## BeZnAsI (space group P21/m, No. 11)
r2SCAN+rVV10 results
E_f: -0.34 eV atom⁻¹

## Bi2SiO4 (space group Ccce, No. 68), neutral Bi monovacancy (V_Bi), Bi-rich
r2SCAN+rVV10 results
formation enthalpy: 1.38 eV

## CaTh2Ge2 (space group P4/mbm), (210) surface
r2SCAN meta-GGA results
vacuum work function: 2.83 eV

## Al3CrVSiO12 (space group P-1, No. 2)
HSE06 hybrid DFT results
calculated band gap Eg: 2.61 eV

## NaSn2O3(OH)3 (space group Cm, No. 8)
r2SCAN+rVV10 results
E_f: -1.61 eV atom⁻¹

## PdSe (112) surface (space group P42/m, No. 84)
r2SCAN meta-GGA results
surface energy γ: 0.80 J m⁻²

## Be2Ga2Al4O11 (space group C2/c), (310) surface
r2SCAN meta-GGA results
remark: may be polar
surface energy γ: 2.16 J m⁻²

## Ir2B (space group P63/mmc)
r2SCAN meta-GGA results
V/N: 11.8 Å3/atom

## ω-Zr (space group P6/mmm, No. 191)
r2SCAN meta-GGA results
calculated band gap Eg: 0.00 eV
experimental value: band gap 0 eV (ω, a metal, no gap)

## ZrNb3N5 (space group Cm, No. 8)
r2SCAN meta-GGA results
density: 6.93 g/cm³
decomposition energy ΔEd (compound minus competing phases): 48 meV atom⁻¹
crystal binding energy relative to isolated atoms: 6.80 eV atom⁻¹
Fermi-level density of states: 0.16 per eV per atom

## Rb3LaIrO6 (space group R-3c, No. 167)
r2SCAN meta-GGA results
shear modulus: 26 GPa
E: 65 GPa

## W8Sb16O47S (space group P1, No. 1)
HSEsol results
calculated fundamental gap including spin–orbit effects: 1.97 eV
density: 6.86 g/cm³
decomposition energy ΔEd (compound minus competing phases): 20 meV atom⁻¹